Calculated properties

H + C system (two neutral atoms in free space), lowest potential curve found, separated-atom asymptote set to zero / scalar-relativistic LDA (remark: not checked against measurements) / V(r = 0.25 Å) 128.2 eV / V(r = 0.3 Å) 89.16 eV / V(r = 0.35 Å) 62.75 eV / V(r = 0.4 Å) 44.24 eV / V(r = 0.45 Å) 31.01 eV / V(r = 0.5 Å) 21.42 eV